W (Im-3m), randomly placed Cu atoms on W sites, c = 6.0/100 per lattice site by GGA-PBEsol -> typical nearest-neighbor distance d(Cu–Cu) 3.20 Å, typical nearest-neighbor distance from Cu to W 2.69 Å, typical nearest-neighbor distance d(W–W) 2.69 Å